Simulation summary

Within r²SCAN ΔSCF on r²SCAN+rVV10 geometries, a C atom (in C4H11O2Si; bonded to 3 H and O) of the adsorbed product of the step O-Si(nPr)(OMe)2* + H2O → O-Si(nPr)(OH)(OMe)* + MeOH (earlier: Si(nPr)(OMe)3 binds at O-H and loses OMe as MeOH) on amorphous SiO2 with 4.1 OH per nm² (coverage 0.69 per nm²) (remark: not checked against measurements; one small patch, and a learned potential made the glass; the surface is metastable, as it has a lower form; the product may have lower forms) is found to have a core-level C 1s binding-energy shift (relative to C bonded to 3 H and O in gaseous Si(nPr)(OMe)3) of -0.22 eV, an initial-state part of the C 1s shift (relative to C bonded to 3 H and O in gaseous Si(nPr)(OMe)3) of 0.28 eV and a final-state (screening) part of the C 1s shift (relative to C bonded to 3 H and O in gaseous Si(nPr)(OMe)3) of -0.50 eV.